With DFT (PBEsol), we obtain for Co3BSn (Pm-3m) a minimum optical phonon frequency ω_min at the Γ point (imaginary modes negative) of 146.9 1/cm.
Calculations on CdLi2SiTe4 (I-42m) with PET-OMat-S (machine-learned potential) yield a minimum optical phonon frequency ω_min at the Γ point (imaginary modes negative) of 42.65 1/cm.
Calculations on trigonal In6Se5S (No. 156) with rev-vdW-DF2 yield a minimum optical phonon frequency ω_min at the Γ point (imaginary modes negative) of 10.82 1/cm.
Calculations on monoclinic Zn4CoIr7 (No. 5) with MACE-MPA-0 (machine-learned potential) yield a minimum optical phonon frequency ω_min at the Γ point (imaginary modes negative) of 63.85 1/cm.
With SevenNet-0 (machine-learned potential), we obtain for rhombohedral SrZrN2 (No. 166) a minimum optical phonon frequency ω_min at the Γ point (imaginary modes negative) of 72.69 1/cm.
Calculations on orthorhombic Sr2Rh2Pd (No. 71) with PET-OMat-S (machine-learned potential) yield a minimum optical phonon frequency ω_min at the Γ point (imaginary modes negative) of 77.16 1/cm.
With MACE-MPA-0 (machine-learned potential), we obtain for monoclinic CaLu2TiP4 (No. 10) a minimum optical phonon frequency ω_min at the Γ point (imaginary modes negative) of 65.92 1/cm.
With HSE06 hybrid DFT, we obtain for orthorhombic BaCaTi2O6 (No. 25) (on the lattice of BaSrTi2O6) a minimum optical phonon frequency ω_min at the Γ point (imaginary modes negative) of -63.01 1/cm.
Calculations on cubic CoW3 (No. 225) with DFT (PBEsol) yield a minimum optical phonon frequency ω_min at the Γ point (imaginary modes negative) of 134.2 1/cm.
Calculations on cubic Laves phase CaIr2 with MACE-MPA-0 (machine-learned potential) yield a minimum optical phonon frequency ω_min at the Γ point (imaginary modes negative) of 53.28 1/cm.
Calculations on cubic ZnFe3S4 (No. 215) with WC (remark: not the ground state; doubtful) yield a minimum optical phonon frequency ω_min at the Γ point (imaginary modes negative) of 100.3 1/cm.
With DFT-LDA, we obtain for cubic Au2CuSn (No. 225) a minimum optical phonon frequency ω_min at the Γ point (imaginary modes negative) of 82.05 1/cm.
With PET-OMat-S (machine-learned potential), we obtain for tetragonal Pb4MgS3Se2 (No. 107) a minimum optical phonon frequency ω_min at the Γ point (imaginary modes negative) of -59.07 1/cm.
With MACE-MPA-0 (machine-learned potential), we obtain for tetragonal TiSiO4 (No. 119) a minimum optical phonon frequency ω_min at the Γ point (imaginary modes negative) of 231.2 1/cm.
Calculations on monoclinic KH2PO3S (No. 8) (+3% biaxial strain in the (001) plane) with DFT (PBEsol) yield a minimum optical phonon frequency ω_min at the Γ point (imaginary modes negative) of 68.04 1/cm, an average high-frequency dielectric constant of 2.730 and a static refractive index n(0) averaged over directions of 1.652.
Calculations on CdZn4SeTe4 (Imm2) with SG4 yield a minimum optical phonon frequency ω_min at the Γ point (imaginary modes negative) of 40.49 1/cm.
With DFT (PBEsol), we obtain for BaHgGe (P63/mmc) a minimum optical phonon frequency ω_min at the Γ point (imaginary modes negative) of -33.34 1/cm.
With MACE-MPA-0 (machine-learned potential), we obtain for rhombohedral Ba2SrRuO6 (No. 148) a minimum optical phonon frequency ω_min at the Γ point (imaginary modes negative) of 48.29 1/cm.
With MACE-MPA-0 (machine-learned potential), we obtain for tetragonal AgSc2CSn (No. 123) a minimum optical phonon frequency ω_min at the Γ point (imaginary modes negative) of 67.91 1/cm.
With PET-OMAD-S (machine-learned potential), we obtain for rhombohedral Rb3KIn4Bi4H4 (No. 160) a minimum optical phonon frequency ω_min at the Γ point (imaginary modes negative) of 28.87 1/cm.
With HSE06 hybrid DFT, we obtain for BaAgAl2 (R-3m) a minimum optical phonon frequency ω_min at the Γ point (imaginary modes negative) of 63.72 1/cm.
With MACE-MPA-0 (machine-learned potential), we obtain for monoclinic Au2CdGeS3Te (No. 8) a minimum optical phonon frequency ω_min at the Γ point (imaginary modes negative) of 24.02 1/cm.
With DFT (PBEsol), we obtain for Hf4FeCu3 (P4/mmm) a minimum optical phonon frequency ω_min at the Γ point (imaginary modes negative) of 44.88 1/cm.
With MACE-MPA-0 (machine-learned potential), we obtain for tetragonal Au4Ag4Cd (No. 139) a minimum optical phonon frequency ω_min at the Γ point (imaginary modes negative) of 57.51 1/cm.